Simulation summary

crystal; space group; method; Mn orbital moment for magnetization along [1 0.19 −0.23] [μ_B]
triclinic Cs3MnO3; No. 2; r2SCAN + spin-orbit coupling; -0.002